We ran HSE06@PBE on the (001) surface of CaWO4 (I41/a) (11.5 Å film) and found that its calculated bandgap is 5.78 eV.
As measured, CdS (P63mc) has an ionisation energy of 7.21 eV. When the (11-20) surface plane of wurtzite CdS (P6_3mc, No. 186) (8.4 Å thick) is calculated with HSE06@PBE, the valence band maximum below the vacuum level is 6.80 eV.
When the (11-20) surface plane of ordered Cd0.5Hg0.5S0.5Se0.5 (R3m, No. 160) (4.2 Å thick) is calculated with HSEsol, the calculated smallest valence-to-conduction band gap at the same k-point is 2.387 eV.
We ran PBE0 on neutral antisite scandium on the cadmium sublattice in CdSc2O4 (Fd-3m, No. 227) (supercell of 28 atoms) and found that its calculated largest energy gap near the Fermi level is 4.618 eV and its calculated ε(lowest unoccupied) − ε(highest occupied) is 0.000 eV.